Q: What does MACE-MPA-0+D3(BJ) (machine-learned potential) give for LiScO2 (lithium scandium oxide) (P4_12_12)?
A: The elastic stiffness constant C44 is 27.04 GPa and the polycrystalline Poisson's ratio ν (Hill average) is 0.354.

Task: estimate the PET-MAD-S 1.6+D3(BJ) (machine-learned potential) result for CsAu3PCl (P3m1) (remark: doubtful: it relaxed to a cell whose proportions differ from the given one's by over 8%).
Answer: elastic stiffness constant C44 11.18 GPa

Q: What does AM05 give for Al2NP (P3m1) (remark: doubtful)?
A: The elastic stiffness constant C44 is 49.89 GPa, the polycrystalline Poisson's ratio ν (Hill average) is 0.293, the empirical Vickers hardness estimate is 8.418 GPa, the aggregate compressional wave velocity VP is 8.320 km s⁻¹, the vt (polycrystal) is 4.504 km s⁻¹ and the elastic-constant Debye temperature TD is 607.5 K.

Q: What does PBEsol give for Hg2ZnTe3 (P3m1) (remark: doubtful: the k-mesh, or the interpolation on it, may be too coarse)?
A: The elastic stiffness constant C44 is 14.54 GPa, the polycrystalline Poisson's ratio ν (Hill average) is 0.349, the aggregate compressional wave velocity VP is 2.956 km s⁻¹, the vt (polycrystal) is 1.425 km s⁻¹ and the elastic-constant Debye temperature TD is 149.7 K.